AsSe3S2F (space group P1) by r²SCAN+D3(BJ) (remark: doubtful) => CBM effective mass 0.86 m0
Ba5SrSe2Te4 (space group C2/m) by GGA-PBEsol (remark: doubtful) => CBM effective mass 0.37 m0
Cs2CaCd2Te4 (space group C2/m) by r²SCAN+D3(BJ)-ATM => CBM effective mass 0.42 m0
Al6AsSb5 (space group P3m1) by TASK => CBM effective mass 0.21 m0
thallium hafnium bromide (space group C2/m) by GGA-PBEsol (remark: doubtful) => CBM effective mass 1.31 m0
Sr2YAlAg2Se6 (space group Cm) by GGA-PBEsol => CBM effective mass 0.42 m0
Li8SF6 (space group R-3) by r²SCAN => CBM effective mass 0.67 m0
CaBeGe (space group F-43m) by GGA-PBEsol => CBM effective mass 0.36 m0